Computed values

* monoclinic RbKOsO2F4 [No. 8]: DFT (LDA) (remark: doubtful) hole effective mass m_h* harmonically averaged over directions 7.369 m_0